Simulation summary

We ran r²SCAN shifted to the HSE06 gap on K5BrO6 in No. 12 and found that its theoretical blueshift of the absorption onset from the bandgap is 0.74 eV, its direct absorption onset at α = 10 μm⁻¹ is 3.86 eV, its linear absorption coefficient (direct transitions, 589 nm) is 0.00 per μm and its ideal solar cell efficiency for a 0.5 μm thick absorber with direct absorption only is 3.0 %. When Nb3BrCl7 in No. 8 is calculated with r²SCAN+rVV10 shifted to the HSE06 gap, the theoretical blueshift of the absorption onset from the bandgap is 0.29 eV, the direct absorption onset at α = 10 μm⁻¹ is 1.38 eV, the linear absorption coefficient (direct transitions, 589 nm) is 5.0 per μm and the ideal solar cell efficiency for a 0.5 μm thick absorber with direct absorption only is 21.3 %. When PaY2Rb2Te6 in No. 12 is calculated with r²SCAN+rVV10 shifted to the HSE06 gap, the theoretical blueshift of the absorption onset from the bandgap is 0.24 eV, the direct absorption onset at α = 10 μm⁻¹ is 3.77 eV, the linear absorption coefficient (direct transitions, 589 nm) is 0.00 per μm and the ideal solar cell efficiency for a 0.5 μm thick absorber with direct absorption only is 9.6 %. When Bi2AgK2Cs3 in No. 166 is calculated with r²SCAN shifted to the HSE06 gap+SOC, the theoretical blueshift of the absorption onset from the bandgap is 0.47 eV, the direct absorption onset at α = 10 μm⁻¹ is 1.75 eV, the linear absorption coefficient (direct transitions, 589 nm) is 28 per μm and the ideal solar cell efficiency for a 0.5 μm thick absorber with direct absorption only is 15.9 %. We ran r²SCAN shifted to the HSE06 gap on Cu2NaAsSe4 in No. 121 and found that its theoretical blueshift of the absorption onset from the bandgap is 0.07 eV, its direct absorption onset at α = 10 μm⁻¹ is 1.61 eV, its linear absorption coefficient (direct transitions, 589 nm) is 52 per μm and its ideal solar cell efficiency for a 0.5 μm thick absorber with direct absorption only is 30.7 %. When PuNp2K3S6 in No. 12 is calculated with r²SCAN+rVV10 shifted to the HSE06 gap, the theoretical blueshift of the absorption onset from the bandgap is 0.29 eV, the direct absorption onset at α = 10 μm⁻¹ is 1.67 eV, the linear absorption coefficient (direct transitions, 589 nm) is 13 per μm and the ideal solar cell efficiency for a 0.5 μm thick absorber with direct absorption only is 23.5 %. When BiAl2S4 in P4/nnc is calculated with r²SCAN shifted to the HSE06 gap+SOC, the theoretical blueshift of the absorption onset from the bandgap is 0.07 eV, the direct absorption onset at α = 10 μm⁻¹ is 2.69 eV, the linear absorption coefficient (direct transitions, 589 nm) is 0.00 per μm and the ideal solar cell efficiency for a 0.5 μm thick absorber with direct absorption only is 12.3 %. We ran r²SCAN+rVV10 shifted to the HSE06 gap on GaInAsP in No. 160 and found that its theoretical blueshift of the absorption onset from the bandgap is 0.10 eV, its direct absorption onset at α = 10 μm⁻¹ is 2.46 eV, its linear absorption coefficient (direct transitions, 589 nm) is 4.5 per μm and its ideal solar cell efficiency for a 0.5 μm thick absorber with direct absorption only is 19.9 %.